DFT results

A C atom (in C9H27N3Sn; bonded to 3 H and N; one of 6 alike) of reacted Sn(iPr)(NMe2)3 (turned into C9H27N3Sn (with H2 from the slab, on O)) on α-cristobalite SiO2(101) with 4.9 single silanols per nm² (coverage 0.61 per nm²) was studied in r2SCAN on r2SCAN+rVV10 geometries (remark: other products may be lower), where its atoms-in-molecules (AIM) charge on C in the ground state equals 0.37 e, its q_Bader(C) with the core hole (hole charge included) equals -0.74 e, its Bader electrons gained by the adsorbate upon core-hole creation (overestimates the charge transfer) equals 0.08 and its spread of the C 1s initial-state shifts across like atoms (highest minus lowest) equals 0.43 eV.

An O atom (bonded to 3 In and 1 Zn; 3.01 Å from the defect) at an O vacancy holding two H (charge 0; as two H on metals; the missing O was bonded to 3 In and 1 Ga; nearest metals Ga at 1.8 Å, In at 2.3 Å, In at 2.7 Å, In at 2.7 Å and In at 3.4 Å) in amorphous indium gallium zinc oxide with an atomic ratio of In:Ga:Zn = 3:1:1 was studied in r²SCAN (remark: not checked against measurements; a learned potential made the glass; with the core hole its sign may differ), where its initial-state O 1s binding energy relative to the average for oxygen in the defect-free film equals 0.04 eV and its O 1s BE shift (initial state only, same atom, defective minus pristine) equals -0.21 eV.

A Zn atom (bonded to 4 O at 1.85 to 2.09 Å) in amorphous InGaZnO4 (cooled at 270 K/ps) (defect-free, quenched sample 2) was studied in LAK on r2SCAN geometries (remark: such values missed their lab check; a learned potential made the glass), where its C_Q (e²qQ/h) of ⁶⁷Zn equals -38.1 MHz.

Within PBEsol (partly with r2SCAN force constants) + T-matrix and Boltzmann transport, Gd on Al's site in wurtzite AlN in P63mc (neutral, 1e20 defects/cm³) (remark: the same calculation in r2SCAN missed its lab check) is found to have an average defect scattering rate of 2 THz phonons from the force-constant difference alone of 1.0 ns⁻¹, an average defect scattering rate of 3 THz phonons from the force-constant difference alone of 7.3 ns⁻¹, an average defect scattering rate of 4 THz phonons from the force-constant difference alone of 42 ns⁻¹, an average defect scattering rate of 6 THz phonons from the force-constant difference alone of 170 ns⁻¹, an average defect scattering rate of 8 THz phonons from the force-constant difference alone of 82 ns⁻¹ and an average defect scattering rate of 12 THz phonons from the force-constant difference alone of 24 ns⁻¹.

Within transition-state theory on r2SCAN+rVV10, tetrakis(dimethylamido)hafnium adsorbed on a full inhibitor layer of hexanethiol (bound by HexSH + OH* → C6H13S* + H2O; 4.2 per nm²) on amorphous HfO2 with 6.7 OH per nm² (1.19 nm² cell, gas at 10 Pa) (remark: not checked against measurements; one patch of a glass that a learned potential made; with estimated vibrations) is found to have a log10 of the equilibrium fractional coverage of the molecular (non-dissociated) precursor state at 250 °C, ignoring its reactions of -8.9.

The Pd–H complex (Pd(Si)–H(i)) in diamond cubic Si (charge +1, Cs symmetry, local vibrational mode: the highest of 2, mainly a stretch of Pd-H) was studied in HSE06 at r2SCAN's lattice, where its harmonic vibrational frequency (64-site supercell, single k-point) equals 1526 cm⁻¹.

the reaction Ru(EtCp)(dmpd)* + O* → Ru(dmpd)* + cyclo[C(CH2CH3)(O)CHCHCHCH]* on Ru(0001) precovered with 7.5 O per nm² (1.59 nm² cell, dmpd: 2,4-dimethylpentadienyl) was studied in optB88-vdW//rev-vdW-DF2 (remark: the same calculation in rev-vdW-DF2 missed its lab check on clean surfaces' barriers; the path may rise further; only an estimate, as no saddle converged), where its activation energy relative to the separately adsorbed reactants equals 2.45 eV.

Within r2SCAN+rVV10, polar orthorhombic HfO2 (space group 29) with cation-site Ca at 3.12% and compensating O vacancies on 1.56% of the O sublattice (single-domain (111) epitaxial film at -1% in-plane biaxial strain, single Hf31CaO63 SQS, 1 ∥ long axis, 3 ∥ polarization defined relative to the fluorite phase) is found to have a clamped-ion piezoelectric constant e33 of 0.58 C/m², an e33 − e33^(0), with e33^(0) the clamped-ion term of -2.03 C/m² and a frozen-ion elastic constant C33 of 455 GPa.

Within r²SCAN, S at the Σ5 symmetric tilt grain boundary on the (310) plane with [001] tilt axis in fcc Cu (areal solute density 1/0.81 nm⁻²) (remark: only its sign was checked against measurements) is found to have a Δ(2γ_int) per solute atom in the Rice-Wang model, solute at its most stable site on either fracture surface (negative = embrittling) of -1.69 eV and a ΔW_sep per unit area with the solute on its preferred fracture surface, at the most stable site of -0.33 J m⁻².

Within PBEsol, a Na substitutional on Si in beta-Si3N4 (charge state -3) (remark: its small supercell probably lowers the symmetry) is found to have an on-site IFC of Na (softest axis) of 8.2 eV/Å², an on-site IFC of Na (intermediate axis) of 11.8 eV/Å² and an on-site spring constant k_max of sodium in the direction of greatest stiffness of 14.9 eV/Å².

Within B2GP-PLYP-D3(BJ)//ωB97X-D3(BJ), the gas-phase dissociation GeH2(OMe2) → GeH2 + Me2O (remark: not checked against measurements) is found to have a BDE(0 K) of 0.73 eV.

HO2⁻-induced Si–O scission in Si(OSiH3)(OH)2-OSiH3 (a cluster mimicking SiO2) in aqueous medium via a pathway that preserves the reagent's O–O bond (3 additional explicit water molecules, 1 M etchant, associative mechanism) was studied in PBE0-D3(BJ)/SMD//B3LYP-D4 (remark: this method missed its lab check), where its Gibbs energy of activation at 25 °C taken as the largest increase from the reactants or any preceding minimum equals 75.0 kJ mol⁻¹ and its log10 of the Eyring rate constant per bond (s⁻¹) at 25 °C and 1 M etchant equals -0.3.